Relaxed structures from a DFT study of the ligand transfer F* + SnCl4 → Cl* + SnFCl3, which hands Cl to a top Hf atom (originally bonded to 6 F) on HfF4(100)

They can include metastable forms and reference structures, such as a clean host or a free molecule. Learned potentials proposed many of the starting structures, and made any amorphous part.

A slab (Cl4F128Hf32Sn), relaxed in r2SCAN+rVV10 with the first 54 atoms held:
165
Lattice="12.5099 0 0 -3.1301 12.1119 0 0 0 32.5" pbc="T T F"
F 6.862 3.337 6
F -0.847 4.198 6.009
F -0.958 9.393 6
F 3.844 10.254 6.009
F 12.185 1.041 6.611
F 3.534 3.062 6.595
F 4.365 7.097 6.611
F 8.224 9.118 6.595
F 9.27 5.714 6.898
F 1.45 11.769 6.898
F 7.005 0.626 7.086
F -0.815 6.682 7.086
F 9.272 3.13 7.294
F 1.452 9.186 7.294
Hf 7.364 2.529 7.61
Hf 10.753 4.718 7.566
Hf -0.456 8.585 7.61
Hf 2.933 10.774 7.566
F 1.586 2.205 8.095
F 6.276 8.261 8.095
F 4.196 5.037 8.199
F 8.885 11.093 8.199
F 5.468 2.561 8.308
F 10.158 8.617 8.308
F 11.482 2.902 8.389
F 3.661 8.958 8.389
Hf -0.117 1.059 8.47
Hf 3.429 3.119 8.461
Hf 4.573 7.115 8.47
Hf 8.118 9.175 8.461
F 7.421 4.031 8.985
F -0.319 5.206 9.028
F -0.399 10.087 8.985
F 4.371 11.262 9.028
F 1.973 4.347 9.243
F 6.662 10.404 9.243
F 10.512 0.708 9.254
F 3.602 1.217 9.28
F 8.157 1.512 9.276
F 6.129 6.044 9.302
F 2.691 6.764 9.254
F 8.292 7.274 9.28
F 0.337 7.568 9.277
F -1.691 12.1 9.302
F 9.638 5.04 9.384
F 1.818 11.096 9.384
F 0.243 1.979 10.409
F 4.248 3.604 10.396
Hf 7.881 5.522 10.368
Hf 1.084 5.927 10.354
F 4.932 8.034 10.41
F 8.938 9.661 10.396
Hf 0.06 11.578 10.368
Hf 5.774 11.983 10.354
F 7.161 0.308 11.424
F 0.61 4.203 11.45
F 6.287 4.601 11.41
F 2.78 5.4 11.415
F -0.667 6.36 11.408
F -1.537 10.658 11.412
F 7.468 11.457 11.415
F 4.665 0.4 11.497
F 2.289 0.925 11.517
F 9.437 1.511 11.52
F 8.666 3.911 11.462
F 9.354 6.441 11.508
F 6.98 6.982 11.519
F 1.619 7.564 11.522
F 0.835 9.97 11.464
F 5.301 10.259 11.453
F 0.004 0.389 12.345
Hf 0.917 2.274 12.334
Hf 4.387 4.431 12.312
F 4.692 6.45 12.345
Hf 5.604 8.326 12.333
Hf 9.074 10.484 12.311
F 2.787 3.085 12.367
F 7.471 9.142 12.372
F 5.17 2.576 12.734
F 11.425 2.565 12.718
F 3.603 8.632 12.707
F 9.857 8.626 12.732
Hf 5.949 0.715 13.114
F 7.556 2.059 13.119
Hf 9.432 2.869 13.127
F 10.348 4.751 13.081
Hf 10.66 6.767 13.111
F -0.267 8.125 13.08
Hf 1.61 8.926 13.128
F 2.502 10.813 13.057
F 0.901 3.623 13.927
F 5.704 4.773 13.917
F -0.202 5.792 13.939
F 5.574 9.672 13.936
F -2.126 10.815 13.92
F 4.008 0.511 13.983
F 9.723 0.968 14.021
F 1.612 1.223 14.027
F 8.096 4.202 13.992
F 3.182 4.917 13.973
F 8.725 6.593 13.995
F 1.92 7.054 14.043
F 6.299 7.278 14.037
F 0.258 10.224 14.035
F 7.858 10.973 13.974
F 4.442 11.82 13.962
F 6.052 1.445 15.04
F -1.719 7.508 15.04
F 2.377 9.284 15.038
F 10.175 3.181 15.05
Hf 1.442 5.266 15.088
Hf 7.174 5.689 15.086
Hf 6.1 11.327 15.066
Hf -0.675 11.741 15.091
F 2.31 3.657 16.042
F 7.038 9.699 15.996
F 8.303 0.771 16.141
F 6.766 3.898 16.148
F -0.178 4.418 16.141
F -2.458 12.106 16.125
F 8.927 5.209 16.182
F 5.409 5.974 16.178
F 0.512 6.822 16.18
F -1.119 9.979 16.199
F 4.557 10.436 16.215
F 1.063 11.262 16.201
F 2.83 1.168 16.414
F 7.528 7.214 16.409
F 2.801 6.055 16.45
F 7.442 12.084 16.471
Hf 6.871 2.007 16.98
Hf 10.463 4.107 16.984
Hf -0.932 8.06 16.975
Hf 2.628 10.166 16.984
F 4.876 2.466 17.125
F 9.55 8.43 17.077
F 11.502 2.267 17.154
F 3.494 8.277 17.166
F 6.182 0.066 17.297
F 8.788 2.899 17.256
F 10.897 6.119 17.347
F 0.93 8.982 17.264
Hf 12.022 0.435 17.838
Hf 4.271 6.509 17.838
Hf 7.634 8.848 17.787
Hf 2.867 2.672 17.881
F 5.78 7.892 18.03
F 3.847 4.52 18.125
F 8.992 10.546 18.105
F 1.287 1.163 18.378
F 1.393 3.725 18.49
F 6.577 10.247 18.549
F 6.901 2.086 18.85
F -1.009 8.245 18.841
F 10.518 4.039 18.855
F 2.706 10.128 18.855
Cl 6.441 5.276 19.068
F 8.121 7.79 19.346
F 11.138 0.679 19.467
F 3.611 1.997 19.47
F 3.571 6.82 19.549
Sn 7.118 6.372 21.118
Cl 6.062 8.373 21.447
Cl 9.351 6.079 21.476
Cl 6.07 4.916 22.562

A slab (Cl4F128Hf32Sn), relaxed in r2SCAN+rVV10 with the first 54 atoms held:
165
Lattice="12.5099 0 0 -3.1301 12.1119 0 0 0 32.5" pbc="T T F"
F 6.862 3.337 6
F -0.847 4.198 6.009
F -0.958 9.393 6
F 3.844 10.254 6.009
F 12.185 1.041 6.611
F 3.534 3.062 6.595
F 4.365 7.097 6.611
F 8.224 9.118 6.595
F 9.27 5.714 6.898
F 1.45 11.769 6.898
F 7.005 0.626 7.086
F -0.815 6.682 7.086
F 9.272 3.13 7.294
F 1.452 9.186 7.294
Hf 7.364 2.529 7.61
Hf 10.753 4.718 7.566
Hf -0.456 8.585 7.61
Hf 2.933 10.774 7.566
F 1.586 2.205 8.095
F 6.276 8.261 8.095
F 4.196 5.037 8.199
F 8.885 11.093 8.199
F 5.468 2.561 8.308
F 10.158 8.617 8.308
F 11.482 2.902 8.389
F 3.661 8.958 8.389
Hf -0.117 1.059 8.47
Hf 3.429 3.119 8.461
Hf 4.573 7.115 8.47
Hf 8.118 9.175 8.461
F 7.421 4.031 8.985
F -0.319 5.206 9.028
F -0.399 10.087 8.985
F 4.371 11.262 9.028
F 1.973 4.347 9.243
F 6.662 10.404 9.243
F 10.512 0.708 9.254
F 3.602 1.217 9.28
F 8.157 1.512 9.276
F 6.129 6.044 9.302
F 2.691 6.764 9.254
F 8.292 7.274 9.28
F 0.337 7.568 9.277
F -1.691 12.1 9.302
F 9.638 5.04 9.384
F 1.818 11.096 9.384
F 0.243 1.979 10.409
F 4.248 3.604 10.396
Hf 7.881 5.522 10.368
Hf 1.084 5.927 10.354
F 4.932 8.034 10.41
F 8.938 9.661 10.396
Hf 0.06 11.578 10.368
Hf 5.774 11.983 10.354
F 7.158 0.317 11.411
F 8.677 3.91 11.449
F 6.287 4.598 11.425
F 2.771 5.398 11.43
F -0.674 6.375 11.393
F -1.534 10.651 11.407
F 7.462 11.451 11.414
F 4.669 0.403 11.494
F 2.284 0.915 11.519
F 9.438 1.511 11.522
F 0.6 4.208 11.463
F 9.35 6.439 11.508
F 6.974 6.974 11.528
F 1.615 7.569 11.514
F 0.846 9.975 11.466
F 5.296 10.258 11.45
F -0.006 0.39 12.33
Hf 0.912 2.274 12.333
F 2.781 3.076 12.337
Hf 4.383 4.426 12.319
F 4.68 6.447 12.349
Hf 5.602 8.327 12.332
Hf 9.074 10.483 12.307
F 7.471 9.135 12.369
F 11.426 2.576 12.737
F 3.604 8.635 12.701
F 9.861 8.627 12.729
F 5.168 2.58 12.756
Hf 5.96 0.711 13.104
F 7.551 2.075 13.115
Hf 9.424 2.875 13.126
F 10.351 4.756 13.097
Hf 10.663 6.769 13.104
F -0.265 8.134 13.092
Hf 1.616 8.923 13.13
F 2.517 10.811 13.071
F 8.076 4.247 13.943
F -0.164 5.792 13.879
F 5.574 9.669 13.929
F -2.122 10.818 13.908
F 4.477 11.829 13.922
F 4.017 0.525 13.966
F 9.736 0.977 14.017
F 1.601 1.21 14.007
F 0.925 3.593 13.966
F 3.166 4.827 14.003
F 5.67 4.796 13.952
F 8.717 6.612 13.99
F 1.942 7.039 14.006
F 0.275 10.246 14.012
F 7.864 10.97 13.965
F 6.266 7.279 14.054
F 6.089 1.396 15.038
F -1.706 7.46 15.037
F 10.091 3.19 15.063
Hf 1.431 5.279 15.082
Hf 7.171 5.71 15.084
F 2.357 9.269 15.059
Hf 6.11 11.321 15.061
Hf -0.663 11.746 15.067
F 7.015 9.729 16.006
F 6.809 3.871 16.098
F -0.271 4.48 16.078
F -2.417 12.084 16.142
F 8.334 0.774 16.152
F 8.901 5.221 16.198
F 0.527 6.835 16.163
F -1.08 9.976 16.152
F 4.514 10.465 16.18
F 1.073 11.313 16.203
F 2.825 1.238 16.317
F 2.087 3.725 16.32
F 5.465 5.936 16.329
F 2.906 6.083 16.276
F 10.598 0.001 16.439
F 7.558 7.247 16.371
Hf 6.9 2.013 16.96
F 4.884 2.466 16.956
Hf 10.439 4.127 16.987
Hf -0.942 8.075 16.973
F 9.565 8.505 17.014
Hf 2.613 10.202 16.997
F 11.481 2.296 17.077
F 6.208 0.096 17.348
F 8.792 2.898 17.324
F 3.53 8.337 17.26
F 0.93 9.001 17.25
F 10.876 6.149 17.37
Hf 12.025 0.477 17.8
Hf 7.647 8.83 17.832
Hf 3.033 2.608 17.88
Hf 4.225 6.524 17.862
F 4.027 4.47 18.02
F 5.852 7.755 18.059
F 8.963 10.605 18.12
F 1.235 1.406 18.253
F 6.516 10.209 18.535
F 6.75 2.286 18.808
F 10.634 4.034 18.848
F -1.021 8.306 18.831
F 2.644 10.169 18.869
Cl 1.826 6.547 19.001
F 3.772 1.371 19.085
F 1.951 3.649 19.182
F 11.173 0.778 19.437
F 8.267 7.925 19.36
F 4.583 6.301 19.718
Sn 2.228 5.14 20.983
Cl 3.966 3.691 21.371
Cl 0.144 4.369 21.53
Cl 2.638 6.912 22.398

A slab (Cl4F128Hf32Sn), relaxed in r2SCAN+rVV10 with the first 54 atoms held:
165
Lattice="12.5099 0 0 -3.1301 12.1119 0 0 0 32.5" pbc="T T F"
F 6.862 3.337 6
F -0.847 4.198 6.009
F -0.958 9.393 6
F 3.844 10.254 6.009
F 12.185 1.041 6.611
F 3.534 3.062 6.595
F 4.365 7.097 6.611
F 8.224 9.118 6.595
F 9.27 5.714 6.898
F 1.45 11.769 6.898
F 7.005 0.626 7.086
F -0.815 6.682 7.086
F 9.272 3.13 7.294
F 1.452 9.186 7.294
Hf 7.364 2.529 7.61
Hf 10.753 4.718 7.566
Hf -0.456 8.585 7.61
Hf 2.933 10.774 7.566
F 1.586 2.205 8.095
F 6.276 8.261 8.095
F 4.196 5.037 8.199
F 8.885 11.093 8.199
F 5.468 2.561 8.308
F 10.158 8.617 8.308
F 11.482 2.902 8.389
F 3.661 8.958 8.389
Hf -0.117 1.059 8.47
Hf 3.429 3.119 8.461
Hf 4.573 7.115 8.47
Hf 8.118 9.175 8.461
F 7.421 4.031 8.985
F -0.319 5.206 9.028
F -0.399 10.087 8.985
F 4.371 11.262 9.028
F 1.973 4.347 9.243
F 6.662 10.404 9.243
F 10.512 0.708 9.254
F 3.602 1.217 9.28
F 8.157 1.512 9.276
F 6.129 6.044 9.302
F 2.691 6.764 9.254
F 8.292 7.274 9.28
F 0.337 7.568 9.277
F -1.691 12.1 9.302
F 9.638 5.04 9.384
F 1.818 11.096 9.384
F 0.243 1.979 10.409
F 4.248 3.604 10.396
Hf 7.881 5.522 10.368
Hf 1.084 5.927 10.354
F 4.932 8.034 10.41
F 8.938 9.661 10.396
Hf 0.06 11.578 10.368
Hf 5.774 11.983 10.354
F 7.161 0.308 11.424
F 0.61 4.202 11.45
F 6.288 4.601 11.41
F 2.78 5.4 11.414
F -0.666 6.36 11.408
F -1.537 10.658 11.412
F 7.468 11.457 11.414
F 4.665 0.401 11.497
F 2.289 0.925 11.517
F 9.437 1.511 11.521
F 8.666 3.911 11.463
F 9.354 6.44 11.508
F 6.98 6.982 11.519
F 1.619 7.564 11.522
F 0.833 9.97 11.464
F 5.302 10.258 11.453
F 0.004 0.39 12.345
Hf 0.917 2.274 12.334
Hf 4.386 4.431 12.312
F 4.692 6.45 12.344
Hf 5.604 8.326 12.333
Hf 9.074 10.484 12.31
F 2.787 3.085 12.366
F 7.471 9.142 12.374
F 5.17 2.576 12.735
F 11.424 2.565 12.718
F 3.604 8.631 12.707
F 9.857 8.626 12.731
Hf 5.949 0.715 13.115
F 7.555 2.059 13.119
Hf 9.432 2.869 13.127
F 10.348 4.751 13.082
Hf 10.66 6.767 13.111
F -0.267 8.125 13.082
Hf 1.611 8.926 13.128
F 2.502 10.812 13.053
F 0.9 3.621 13.926
F 5.705 4.773 13.917
F -0.202 5.791 13.939
F 5.573 9.674 13.935
F -2.126 10.814 13.92
F 4.011 0.51 13.985
F 9.721 0.968 14.022
F 1.614 1.221 14.026
F 8.096 4.2 13.994
F 3.181 4.918 13.972
F 8.723 6.592 13.995
F 1.92 7.054 14.044
F 6.298 7.278 14.038
F 0.259 10.225 14.035
F 7.858 10.975 13.973
F 4.44 11.82 13.964
F 6.053 1.446 15.042
F -1.721 7.507 15.04
F 2.379 9.288 15.036
F 10.175 3.18 15.051
Hf 1.442 5.265 15.088
Hf 7.173 5.689 15.087
Hf 6.1 11.327 15.066
Hf -0.675 11.74 15.091
F 2.312 3.656 16.038
F 7.042 9.697 15.991
F 8.303 0.77 16.142
F -0.178 4.415 16.141
F -2.457 12.105 16.125
F 6.766 3.899 16.151
F 8.927 5.209 16.183
F 5.409 5.974 16.18
F 0.513 6.82 16.18
F -1.122 9.977 16.199
F 4.558 10.434 16.215
F 1.062 11.262 16.204
F 2.83 1.169 16.412
F 7.528 7.213 16.411
F 2.801 6.053 16.451
F 7.443 12.083 16.471
Hf 6.871 2.007 16.98
Hf 10.462 4.107 16.985
Hf -0.93 8.059 16.975
Hf 2.629 10.166 16.983
F 4.876 2.465 17.129
F 9.552 8.42 17.089
F 11.498 2.265 17.162
F 3.494 8.276 17.16
F 6.183 0.066 17.299
F 8.788 2.898 17.254
F 10.9 6.118 17.346
F 0.932 8.981 17.259
Hf 12.023 0.433 17.839
Hf 4.269 6.509 17.838
Hf 7.633 8.85 17.785
Hf 2.865 2.672 17.879
F 5.778 7.898 18.026
F 3.846 4.52 18.127
F 8.994 10.541 18.1
F 1.287 1.164 18.373
F 1.39 3.726 18.483
F 6.577 10.257 18.535
F -0.994 8.241 18.842
F 6.9 2.093 18.85
F 10.51 4.043 18.857
F 2.71 10.123 18.854
Cl 6.43 5.289 19.085
F 8.112 7.8 19.355
F 11.16 0.666 19.481
F 3.597 1.994 19.472
F 3.559 6.826 19.545
Sn 7.078 6.432 21.12
Cl 6.032 8.448 21.401
Cl 9.301 6.11 21.516
Cl 5.989 5.023 22.581

A slab (ClF127Hf32), relaxed in r2SCAN+rVV10 with the first 54 atoms held:
160
Lattice="12.5099 0 0 -3.1301 12.1119 0 0 0 32.5" pbc="T T F"
F 6.862 3.337 6
F -0.847 4.198 6.009
F -0.958 9.393 6
F 3.844 10.254 6.009
F 12.185 1.041 6.611
F 3.534 3.062 6.595
F 4.365 7.097 6.611
F 8.224 9.118 6.595
F 9.27 5.714 6.898
F 1.45 11.769 6.898
F 7.005 0.626 7.086
F -0.815 6.682 7.086
F 9.272 3.13 7.294
F 1.452 9.186 7.294
Hf 7.364 2.529 7.61
Hf 10.753 4.718 7.566
Hf -0.456 8.585 7.61
Hf 2.933 10.774 7.566
F 1.586 2.205 8.095
F 6.276 8.261 8.095
F 4.196 5.037 8.199
F 8.885 11.093 8.199
F 5.468 2.561 8.308
F 10.158 8.617 8.308
F 11.482 2.902 8.389
F 3.661 8.958 8.389
Hf -0.117 1.059 8.47
Hf 3.429 3.119 8.461
Hf 4.573 7.115 8.47
Hf 8.118 9.175 8.461
F 7.421 4.031 8.985
F -0.319 5.206 9.028
F -0.399 10.087 8.985
F 4.371 11.262 9.028
F 1.973 4.347 9.243
F 6.662 10.404 9.243
F 10.512 0.708 9.254
F 3.602 1.217 9.28
F 8.157 1.512 9.276
F 6.129 6.044 9.302
F 2.691 6.764 9.254
F 8.292 7.274 9.28
F 0.337 7.568 9.277
F -1.691 12.1 9.302
F 9.638 5.04 9.384
F 1.818 11.096 9.384
F 0.243 1.979 10.409
F 4.248 3.604 10.396
Hf 7.881 5.522 10.368
Hf 1.084 5.927 10.354
F 4.932 8.034 10.41
F 8.938 9.661 10.396
Hf 0.06 11.578 10.368
Hf 5.774 11.983 10.354
F 7.153 0.309 11.405
F 6.285 4.601 11.413
F 2.779 5.4 11.414
F -0.666 6.364 11.408
F -1.535 10.657 11.411
F 7.469 11.456 11.415
F 4.663 0.394 11.501
F 2.288 0.924 11.52
F 9.437 1.51 11.521
F 8.66 3.916 11.468
F 0.611 4.204 11.455
F 9.353 6.449 11.502
F 6.979 6.98 11.52
F 1.618 7.566 11.52
F 0.84 9.971 11.466
F 5.301 10.26 11.455
F 0.001 0.391 12.346
Hf 0.915 2.272 12.334
Hf 4.385 4.428 12.311
F 4.692 6.447 12.345
Hf 5.605 8.328 12.334
Hf 9.076 10.484 12.31
F 2.783 3.084 12.368
F 7.473 9.141 12.367
F 5.168 2.573 12.733
F 11.424 2.577 12.707
F 3.605 8.631 12.709
F 9.856 8.628 12.735
Hf 5.963 0.712 13.106
F 7.554 2.067 13.094
Hf 9.432 2.869 13.131
F 10.331 4.756 13.076
Hf 10.651 6.768 13.109
F -0.267 8.123 13.096
Hf 1.612 8.924 13.129
F 2.513 10.811 13.071
F 0.898 3.609 13.94
F 5.699 4.764 13.924
F -0.211 5.775 13.924
F 5.59 9.665 13.94
F -2.117 10.819 13.92
F 4.482 11.831 13.919
F 4.016 0.522 13.986
F 9.743 0.986 14.028
F 1.603 1.218 14.035
F 8.087 4.179 14.031
F 3.177 4.914 13.973
F 8.703 6.577 13.989
F 1.918 7.043 14.029
F 6.292 7.274 14.035
F 0.271 10.236 14.026
F 7.871 10.97 13.974
F 6.08 1.436 15.03
F 10.195 3.207 15.047
F -1.742 7.492 15.035
F 2.377 9.264 15.042
Hf 1.428 5.267 15.074
Hf 7.152 5.691 15.091
Hf 6.12 11.324 15.072
Hf -0.663 11.745 15.087
F 8.307 0.779 16.135
F 2.333 3.683 16.056
F 0.486 6.83 16.142
F 7.027 9.742 16.058
F 6.741 3.928 16.194
F -0.165 4.43 16.162
F 8.905 5.225 16.201
F 5.372 6.012 16.173
F -1.071 9.978 16.188
F 4.529 10.489 16.158
F 1.089 11.279 16.197
F -2.439 12.055 16.167
F 2.812 1.17 16.413
F 7.503 7.231 16.413
F 10.578 0.03 16.456
F 2.761 6.086 16.452
Hf 6.879 2.014 16.97
F 4.867 2.423 17.05
Hf 10.46 4.123 16.981
Hf -0.939 8.07 16.973
Hf 2.645 10.176 16.976
F 11.511 2.287 17.136
F 3.705 8.341 17.114
F 9.558 8.49 17.062
F 8.795 2.901 17.243
F 0.98 8.955 17.241
F 6.199 0.077 17.341
F 10.885 6.135 17.348
Hf 12.018 0.459 17.831
Hf 4.189 6.518 17.838
Hf 2.928 2.686 17.872
Hf 7.612 8.743 17.875
F 4.105 4.514 18.115
F 8.779 10.574 18.149
F 5.946 7.336 18.348
F 1.262 1.284 18.355
F 1.595 3.873 18.543
F 6.275 9.928 18.542
F 6.846 2.213 18.83
F 10.542 4.034 18.847
F -0.967 8.273 18.834
F 2.728 10.094 18.842
F 11.11 0.741 19.442
F 3.663 1.949 19.434
F 8.335 7.991 19.436
Cl 3.056 6.865 19.813

A slab (Cl4F128Hf32Sn), relaxed in r2SCAN+rVV10 with the first 54 atoms held:
165
Lattice="12.5099 0 0 -3.1301 12.1119 0 0 0 32.5" pbc="T T F"
F 6.862 3.337 6
F -0.847 4.198 6.009
F -0.958 9.393 6
F 3.844 10.254 6.009
F 12.185 1.041 6.611
F 3.534 3.062 6.595
F 4.365 7.097 6.611
F 8.224 9.118 6.595
F 9.27 5.714 6.898
F 1.45 11.769 6.898
F 7.005 0.626 7.086
F -0.815 6.682 7.086
F 9.272 3.13 7.294
F 1.452 9.186 7.294
Hf 7.364 2.529 7.61
Hf 10.753 4.718 7.566
Hf -0.456 8.585 7.61
Hf 2.933 10.774 7.566
F 1.586 2.205 8.095
F 6.276 8.261 8.095
F 4.196 5.037 8.199
F 8.885 11.093 8.199
F 5.468 2.561 8.308
F 10.158 8.617 8.308
F 11.482 2.902 8.389
F 3.661 8.958 8.389
Hf -0.117 1.059 8.47
Hf 3.429 3.119 8.461
Hf 4.573 7.115 8.47
Hf 8.118 9.175 8.461
F 7.421 4.031 8.985
F -0.319 5.206 9.028
F -0.399 10.087 8.985
F 4.371 11.262 9.028
F 1.973 4.347 9.243
F 6.662 10.404 9.243
F 10.512 0.708 9.254
F 3.602 1.217 9.28
F 8.157 1.512 9.276
F 6.129 6.044 9.302
F 2.691 6.764 9.254
F 8.292 7.274 9.28
F 0.337 7.568 9.277
F -1.691 12.1 9.302
F 9.638 5.04 9.384
F 1.818 11.096 9.384
F 0.243 1.979 10.409
F 4.248 3.604 10.396
Hf 7.881 5.522 10.368
Hf 1.084 5.927 10.354
F 4.932 8.034 10.41
F 8.938 9.661 10.396
Hf 0.06 11.578 10.368
Hf 5.774 11.983 10.354
F 7.149 0.311 11.394
F 6.283 4.601 11.421
F 2.771 5.4 11.429
F -0.668 6.374 11.404
F -1.533 10.649 11.413
F 7.466 11.451 11.413
F 4.663 0.398 11.498
F 2.283 0.912 11.522
F 9.441 1.508 11.524
F 8.667 3.916 11.459
F 0.603 4.208 11.467
F 9.352 6.45 11.504
F 6.974 6.977 11.52
F 1.615 7.572 11.511
F 0.85 9.974 11.463
F 5.295 10.261 11.45
F -0.006 0.392 12.335
Hf 0.911 2.272 12.336
F 2.776 3.075 12.336
Hf 4.379 4.426 12.318
Hf 5.603 8.329 12.329
Hf 9.076 10.484 12.309
F 4.679 6.447 12.354
F 7.473 9.139 12.364
F 5.163 2.576 12.748
F 11.425 2.58 12.726
F 3.605 8.632 12.71
F 9.857 8.631 12.747
Hf 5.969 0.709 13.092
F 7.552 2.076 13.075
Hf 9.427 2.876 13.128
F 10.336 4.76 13.08
Hf 10.657 6.77 13.11
F -0.268 8.133 13.104
Hf 1.615 8.92 13.13
F 2.525 10.809 13.08
F 5.678 4.786 13.935
F -0.187 5.779 13.902
F 5.587 9.668 13.928
F -2.127 10.828 13.924
F 4.498 11.835 13.9
F 4.034 0.535 13.988
F 9.736 0.997 14.037
F 1.602 1.204 14.019
F 0.917 3.585 13.978
F 8.071 4.204 13.999
F 3.159 4.817 14.006
F 8.711 6.591 13.985
F 1.918 7.027 13.997
F 6.291 7.286 14.029
F 0.277 10.262 13.988
F 7.865 10.979 13.963
F 6.123 1.421 15.013
F 10.143 3.218 15.05
Hf 1.417 5.276 15.091
Hf 7.154 5.712 15.08
F -1.713 7.448 15.05
F 2.337 9.248 15.061
Hf 6.117 11.32 15.065
Hf -0.649 11.743 15.074
F 7.025 9.745 16.026
F -0.273 4.477 16.118
F -1.05 9.949 16.134
F 4.509 10.451 16.143
F 8.327 0.732 16.162
F 6.722 3.921 16.162
F 8.877 5.236 16.195
F 2.91 6.109 16.238
F 5.415 6.061 16.203
F 0.527 6.815 16.201
F 1.081 11.297 16.212
F -2.385 12.051 16.208
F 2.805 1.227 16.34
F 10.617 0.033 16.44
F 2.067 3.742 16.351
F 7.544 7.255 16.383
Hf 6.897 2.003 16.939
F 4.87 2.339 16.95
Hf 10.404 4.151 16.982
Hf -0.936 8.072 16.995
F 9.567 8.52 17.028
Hf 2.63 10.178 17.002
F 11.427 2.324 17.166
F 8.76 2.881 17.194
F 3.619 8.339 17.235
F 6.223 0.073 17.344
F 0.957 8.975 17.276
F 10.856 6.156 17.39
Hf 12.037 0.503 17.811
F 4.162 4.446 17.78
Hf 4.217 6.49 17.82
Hf 3.061 2.634 17.882
Hf 7.639 8.807 17.85
F 8.883 10.618 18.126
F 5.885 7.601 18.185
F 1.205 1.567 18.25
F 6.42 10.115 18.534
F 2.396 6.468 18.716
F 6.763 2.289 18.787
F 10.297 4.046 18.846
F -1.024 8.359 18.84
F 2.698 10.14 18.871
F 3.742 1.439 19.159
F 2.277 3.834 19.268
F 8.303 7.959 19.39
F 11.269 0.746 19.497
Cl -0.095 5.414 20.215
Cl 4.706 5.877 20.197
Sn 2.14 5.632 20.727
Cl 2.227 7.753 21.641
Cl 2.628 4.077 22.355
